Computed values

| formula | symmetry | case | theory | remark | result |
|---|---|---|---|---|---|
| Ru12Zr2Si7 | P-6 | neutral V_Ru center (5-fold site), supercell of 42 atoms | r²SCAN | - | density of states within about 0.4 eV of the Fermi level 0.717 states/eV per atom |
| WLi2F6 | P-31m | neutral V_Li center, supercell of 27 atoms | r²SCAN | doubtful: the average over energy may be far from the value at the Fermi level itself, and can even change the other way | density of states within about 0.4 eV of the Fermi level 0.890 states/eV per atom |
| RuMnP4 | P2/m | - | PBEsol | - | density of states within about 0.4 eV of the Fermi level 0.440 states/eV per atom; spin polarisation near the Fermi level -42.46 %; largest spin moment on one atom 0.942 μB |
| TaSc20Ge11 | Amm2 | - | PBEsol | - | density of states within about 0.4 eV of the Fermi level 0.742 states/eV per atom |
| ZrCuSiAs | P4/nmm | - | r²SCAN | - | density of states within about 0.4 eV of the Fermi level 0.190 states/eV per atom |
| Hf8C4N | R-3m | - | r2SCAN+SOC | doubtful: the average over energy may be far from the value at the Fermi level itself, and can even change the other way | density of states within about 0.4 eV of the Fermi level 0.342 states/eV per atom |
| In4N2PAs | P3m1 | Si_P center, substitution level 1/4 | HSE06 | - | density of states within about 0.4 eV of the Fermi level 0.114 states/eV per atom |
| BiAu3Pd12 | P4/mmm | neutral V_Au center (site 2 of 2), supercell of 32 atoms | r²SCAN | - | density of states within about 0.4 eV of the Fermi level 1.035 states/eV per atom |
| CdBa2 | I4/mmm | - | r2SCAN+D3(BJ)-ATM | - | density of states within about 0.4 eV of the Fermi level 0.946 states/eV per atom |
| Al4NiCo5Ta2 | I4/mmm | - | r²SCAN | - | density of states within about 0.4 eV of the Fermi level 0.529 states/eV per atom; energy of mixing from TaCo3Al2 and TaNi3Al2 in the P4/mmm structure 2.750 meV/atom |
| Co2YP2 | P-3m1 | - | BEEF-vdW | - | density of states within about 0.4 eV of the Fermi level 0.683 states/eV per atom |
| Au6La5Sr | C2/m | Pt_Au center (next to 6 Au, 6 La and 2 Sr), substitution level 1/18 | HSE06 | - | density of states within about 0.4 eV of the Fermi level 0.634 states/eV per atom |
| V3WSe8 | - | neutral Vac_Se center (site 4 of 4) in a sheet, supercell of 36 atoms | r²SCAN | - | density of states within about 0.4 eV of the Fermi level 0.318 states/eV per atom; spin polarisation near the Fermi level -5.59 %; net spin moment of the cell 6.846 μB; largest spin moment on one atom 0.996 μB |
| Al3Cu2RhHf3 | P31m | Ru_Rh center, substitution level 1/6 | r2SCAN+rVV10 | - | density of states within about 0.4 eV of the Fermi level 0.585 states/eV per atom |
| NiIrY2 | P4/mmm | neutral Ir_Ni center, supercell of 32 atoms | HSE06 | - | density of states within about 0.4 eV of the Fermi level 0.421 states/eV per atom |
| BaSbAs2 | C2/m | neutral V_Ba center, supercell of 32 atoms | PBEsol | - | density of states within about 0.4 eV of the Fermi level 0.277 states/eV per atom |